OsTlOCl₄ (space group C2/m)
functional: rVV10
volume: 22.3 Å³ per atom